Task: estimate the GGA-PBEsol result for CuHg2AlS4 (space group I-4, tetragonal) (remark: doubtful: the gap is so narrow that the bands may be inverted).
Answer: electron effective mass m* 0.05 m_e

Task: estimate the HSE result for KSrRhF6 (space group P312, trigonal) (remark: doubtful).
Answer: electron effective mass m* 3.93 m_e

Task: estimate the mBEEF result for Cs3TaS2Po2 (space group Fmm2, orthorhombic).
Answer: electron effective mass m* 1.01 m_e

Q: What does HISS give for Rb5NaO2Te (space group P4/mmm, tetragonal)?
A: The electron effective mass m* is 0.49 m_e.

Task: estimate the r²SCAN result for In3Al3P5As (space group P3m1, trigonal).
Answer: electron effective mass m* 0.41 m_e

Q: What does GGA-PBEsol give for BeZn4S4Te (space group R3m) (remark: doubtful: the gap is so narrow that the bands may be inverted)?
A: The electron effective mass m* is 0.16 m_e.

Q: What does rev-vdW-DF2 give for Al4NP3 (space group R3m, rhombohedral)?
A: The electron effective mass m* is 0.19 m_e.

Task: estimate the r²SCAN result for ScAl2CNO (space group R-3m, rhombohedral).
Answer: electron effective mass m* 0.93 m_e

Task: estimate the GFN1-xTB (tight binding) result for SiGe3C6 (space group Cm, monoclinic).
Answer: electron effective mass m* 0.38 m_e

Q: What does rVV10 give for Y3ScS6 (space group Cm, monoclinic) (remark: doubtful)?
A: The electron effective mass m* is 0.61 m_e.

Q: What does PBEsol+D3(BJ) give for Si2Se3S (space group C2)?
A: The electron effective mass m* is 0.41 m_e.

Q: What does r²SCAN give for YSbO3 (space group R3m)?
A: The electron effective mass m* is 0.68 m_e.

Task: estimate the r²SCAN result for CdTl2SiSe4 (space group I-42m).
Answer: electron effective mass m* 0.40 m_e

Q: What does PBEsol+SOC give for Li4HfS4 (space group I-42m, tetragonal)?
A: The electron effective mass m* is 0.69 m_e.

Q: What does TASK give for HfTi2SiC4 (space group P3m1)?
A: The electron effective mass m* is 0.69 m_e.

Task: estimate the r²SCAN result for LiNbPtHg (space group F-43m, cubic).
Answer: electron effective mass m* 2.35 m_e

Task: estimate the r²SCAN result for BaSrI3Cl (space group R3m, rhombohedral).
Answer: electron effective mass m* 0.67 m_e

Q: What does HSE give for Sc2SbAsO6 (space group R3m, rhombohedral)?
A: The electron effective mass m* is 0.72 m_e.

Task: estimate the r²SCAN result for K2ThSnSe3S (space group Pm).
Answer: electron effective mass m* 0.94 m_e

Q: What does DFT-LDA give for ZrSn2Se6 (space group P-3m1, trigonal) (remark: doubtful: the gap is so narrow that the bands may be inverted)?
A: The electron effective mass m* is 0.41 m_e.

Q: What does rVV10 give for Cu2TeF6 (space group R-3) (remark: doubtful: the gap is so narrow that the bands may be inverted)?
A: The electron effective mass m* is 0.71 m_e.

Task: estimate the GAM result for Pb4ZnS4Te (space group Imm2, orthorhombic).
Answer: electron effective mass m* 0.87 m_e

Q: What does r²SCAN give for SrTiIrGa (space group F-43m) (remark: doubtful: two programs disagree under PBEsol)?
A: The electron effective mass m* is 0.94 m_e.

Q: What does r²SCAN give for CdB2GeO6 (space group R-3, rhombohedral)?
A: The electron effective mass m* is 0.48 m_e.